crystal; space group; case; theory; remark; result
quartz (silica); P3221, No. 154; Cu interstitial (Cu(i)), overall spin moment 0 μB when the defect charge is +1, 1 μB when it is 0; HISS; "one charge is never the lowest (negative U); one vibration describes it poorly; such values missed their lab check"; "Huang–Rhys factor for lattice relaxation after the charge-state change 0 → +1, evaluated in charge state +1 140; ħω_eff, charge state q = +1, along the +1/0 configuration coordinate 20 meV; ħω_eff, charge state q = 0, along the +1/0 configuration coordinate 18 meV; emission FWHM at 0 K for hole capture in charge state 0 0.65 eV"
inward diffusion of N at the Al/Ir-terminated IrAl(110) surface; -; 2.0 N atoms/nm², from its most stable site up to 2.15 Å deep to that 2.15 to 4.3 Å deep; BEEF-vdW on rescaled rev-vdW-DF2 geometries; not checked against measurements; energy barrier for the entire pathway, neglecting zero-point vibrational energy 1.09 eV
adsorbed O2 on Ru(0001) with preadsorbed O at 5.9 atoms/nm²; -; simulation cell of 1.02 nm² in the surface plane; rev-vdW-DF2; -; "q_ads (Bader) -0.80 e; work function shift upon adsorption 0.30 eV; upper end of the adsorbate's harmonic vibrational spectrum 616 cm^-1"
the gas-phase dissociative electron attachment e⁻ + FeCpEt(CO) → FeCp(CO) + C2H5⁻; -; -; B2GP-PLYP-D3(BJ)//ωB97X-D3(BJ); "not checked against measurements; a ground state's spin is unsure; spin-contaminated"; 0 K thermochemical limit for the reaction 2.93 eV
a-In-Ga-Zn-O (In:Ga:Zn = 1:1:4) containing an O_i defect; -; at a site where it rests at charge 0 as a peroxide ion, with O bonded to Zn at 1.94 Å, Zn at 2.02 Å, Zn at 2.26 Å, and O bonded to In at 2.11 Å, In at 2.19 Å; DD-PBE0; "a learned potential made the glass; not checked against measurements, and a related check on crystals missed; a single hole may be bound too weakly; one site in one model"; "(0/−) level's depth below the conduction band minimum 0.22 eV; (−/2−) level's depth below the conduction band minimum 2.05 eV; (0/−) level relative to the valence band maximum 3.04 eV; (−/2−) level relative to the valence band maximum 1.21 eV"
B-Nb2O5; C2/c; interstitial Mo, with the pure elements as reservoirs; rev-vdW-DF2 with HSE06 band edges; "a lower state may be missing; an unsure finite-size correction; not checked against measurements"; "formation energy for E_F in the middle of the band gap -3.64 eV; most stable charge state with the Fermi level at midgap 6 e"
cobalt; Fm-3m, No. 225; self-supporting film (orientation (100), thickness 0.69 nm), 4 ML, T = 300 K, I ∥ [011]; RPBE on rescaled PBEsol geometries; "not checked against measurements; a lower magnetic state may have been missed"; "Sharvin conductance per unit width 13.3 G₀/nm; Sharvin conductance per unit area 1.46 ×10¹⁵ S/m²; ballistic G/A as a fraction of the bulk value 0.914; relative conductivity σ/σ_bulk (constant-τ approximation, same τ for both) 0.971; G↑/(G↑ + G↓) in the ballistic limit (↑ = majority spin) 38 %"
LuAgSn; P63mc, No. 186; r2SCAN-optimized geometry; r2SCAN; -; v_F (Fermi-surface average) 6.25 ×10⁵ m/s
an O vacancy with added H near the interface of amorphous SiO2 on amorphous InGaZnO4; -; 0.3 Å into the amorphous SiO2 from interface 1; r2SCAN; "one site in one model; a nearby site is lower; a lower state of another sort isn't counted; the passivant doesn't stay bonded at the defect; binding against interstitial H probably comes from the glass's unlike sites, not an attraction; its depth differs with its charge; not checked against measurements"; binding energy versus interstitial H 4.1 Å into amorphous SiO2, positive if bound, E_F at the center of the a-InGaZnO4 band gap 0.51 eV
vacancy-compensated Ga-doped Hf0.5Zr0.5O2 (monoclinic, P21/c) with 12.5% Ga on cation sites and 3.12% vacancies on O sites; -; film constrained in plane to the (111) net of the polar phase, biaxially strained by +2%, own lowest-energy orientation, alloy modeled by one Hf14Zr14Ga4O62 SQS; LDA; not checked against measurements; "shortest lattice parameter of the pseudocubic cell 4.870 angstrom; intermediate pseudocubic lattice constant 5.072 angstrom; longest pseudocubic lattice constant 5.269 angstrom"
β-ZrF4 (100) surface; -; reaction Zr* + 4 F* + Si(CH3)3(OCH3)(g) → Zr vacancy + ZrF3(OCH3)(g) + SiF(CH3)3(g) at a top Zr atom (originally bonded to 6 F), lateral cell area of 1.54 nm²; HSE06-D3(BJ)//r2SCAN+rVV10; r2SCAN+rVV10 missed its lab check on which materials etch; energy change of the overall reaction per etched atom 2.91 eV
antipolar orthorhombic (Pbca) HfO2 with Al on 6.25% of the cation sites, Ce on 3.12% of the cation sites and compensating vacancies on 1.56% of the O sites; -; stress-free, one quasi-random Hf29Al2CeO63 cell; r2SCAN+rVV10; -; volume per cation 32.67 Å^3
Ru2Al3; I4/mmm; Co on Ru's site; RPBE + defect scattering theory; not checked against measurements; average residual resistivity per at.% over crystal directions, dilute limit 3.25 μΩ cm per at.%
low-density a-InGaZnO4 model with ρ = 4.75 g·cm⁻³; -; "O atom (bonded to 1 In and 3 Zn; 3.09 Å from the defect) at an O vacancy (charge 0; the missing O was bonded to 1 Ga and 2 Zn; nearest metals Ga at 1.5 Å, Zn at 1.7 Å, Zn at 2.8 Å, In at 3.1 Å and Ga at 3.6 Å)"; HSE06 on r2SCAN geometries; "such values missed their lab check; a learned potential made the glass"; ¹⁷O quadrupole coupling constant (C_Q) -2.30 MHz
NiCl2(10-14); -; ligand transfer Cl* + Si(CH3)3(NMe2) → NMe2* + SiCl(CH3)3, which hands NMe2 to a top Ni atom (originally bonded to 5 Cl), lateral cell area of 1.44 nm²; r2SCAN+rVV10; "this method missed its lab check on barriers; its electronic state is in doubt"; "intrinsic barrier from the adsorbed state 2.00 eV; TS energy relative to separated reactants 0.80 eV; backward barrier from the adsorbed product state 0.32 eV"
dissociative electron ionisation of an isolated Ni(CO)(PF3) molecule into Ni(PF3)⁺, neutral CO and 2 outgoing electrons; -; -; ωB97M-V//ωB97X-D3(BJ); "not checked against measurements; far from the other functionals"; 0 K thermochemical limit for the reaction 8.69 eV
cyclo-CH2CH2CH2CH2CH2_ads at the Ir(111) surface; -; -; rev-vdW-DF2; -; longest C-C bond length in the adsorbate 1.54 angstrom
monoclinic HfO2(-111) hydroxylated to 2.3 bridged and 2.3 terminal OH groups/nm²; -; "F atom (in F5W; bonded to W, and to Hf of the surface; F-W 2.11 Å, F-surface Hf 2.09 Å) of the adsorbed product of the step O-H* + WF6 → O-WF5* + HF, θ = 0.76 nm⁻²"; PBEsol ΔSCF on r2SCAN+rVV10 geometries; "its lab check passed, but had no case like this; the product may have lower forms"; E_B(F 1s) (adsorbate-free surface E_vac = 0, calibrated to one experimental line) 690.26 eV
diamond-cubic Ge; Fd-3m; Gd on Ge's site; r2SCAN; -; "minimum Gd–Ge interatomic distance in charge state +1 2.72 angstrom; off-centre displacement of the Gd atom at charge +1 1.19 angstrom; minimum Gd–Ge interatomic distance in charge state -1 2.78 angstrom; off-centre displacement of the Gd atom at charge -1 1.14 angstrom"
isolated O adatom on the bare GaN(10-10) surface; -; -; transition-state theory on HSE06//r2SCAN+rVV10 with r2SCAN+rVV10's prefactor; the same calculation in r2SCAN+rVV10 missed its lab check on barriers; "jump rate per path along the easiest diffusion direction at 25 °C 4.2e-08 s⁻¹; jump rate per path along the easiest diffusion direction at 100 °C 0.00062 s⁻¹; jump rate per path along the easiest diffusion direction at 250 °C 36 s⁻¹; jump rate per path along the easiest diffusion direction at 400 °C 16000 s⁻¹"
F⁻-induced Si–Ge bond scission in the SiGe model cluster SiF3-GeH3 in water; -; 3 additional explicit water molecules, 1 M etchant, associative mechanism; LC-ωPBE-D3(BJ)/SMD//B3LYP-D4; this method missed its lab check; "ΔG(TS4) vs. separated reactants (2 H transfers, 25 °C) 27.5 kJ/mol; Gibbs free energy change from the separated reactants to the product complex at 25 °C -106.7 kJ/mol"
wurtzite Al0.83Sc0.17N with Gd on 8.33% of the cation sites; -; stress-free, one quasi-random Al36Sc8Gd4N48 cell, uniform polarization reversal through the layered hexagonal structure; r2SCAN; "the same calculation in r2SCAN+rVV10 missed its lab check; real films switch at far lower fields"; "intrinsic E_c from the steepest slope of the path (forward) 22.3 MV/cm; intrinsic switching field from the maximum slope of the energy path, backward 22.3 MV/cm"
bare W(110) versus amorphous Al2O3 with 7.2 OH per nm²; -; "initial uptake of tetrakis(dimethylamido)hafnium after the inhibitor acetic acid (100 Pa; a full layer wherever it stays), precursor at 10 Pa"; transition-state theory on rev-vdW-DF2//r2SCAN+rVV10 (no better than guessing on published processes); "this method missed its lab check on sticking probabilities; first steps on ideal surfaces, not a film's selectivity; one patch of a glass that a learned potential made; the slab has a lower form; this approach missed its lab check on selectivity; uptake on Al2O3 is rough; uptake on W(110) is rough"; "base-10 logarithm of the uptake rate on W(110) relative to Al2O3 at 150 °C -12.7; base-10 logarithm of the uptake rate on W(110) relative to Al2O3 at 250 °C -10.6; base-10 logarithm of the uptake rate on W(110) relative to Al2O3 at 350 °C -9.1"
interstitial hydrogen near the interface of a HfO2/SiO2 stack on Si0.75Ge0.25(001) strained to the Si lattice; -; 0.7 Å into the amorphous SiO2 from interface 4, the lower (001) face of Si0.75Ge0.25 against SiO2, bonded to 1 O at charge +1, bonded to 1 Si at charge -1; HSE06; "one site in one model; not converged with the cell's size; its depth differs with its charge; this method missed its lab check"; "defect transition level (+1/-1) above E_V of Si0.75Ge0.25 0.16 eV; thermodynamic transition level (+1/-1), energy below the conduction band edge of Si0.75Ge0.25 0.75 eV; ε(+1/-1) − E_VBM, a-HfO2 3.67 eV; thermodynamic transition level (+1/-1), energy below the conduction band minimum of amorphous HfO2 1.88 eV; ε(+1/-1) − E_VBM, a-SiO2 4.25 eV; thermodynamic transition level (+1/-1), energy below the conduction band minimum of amorphous SiO2 3.22 eV"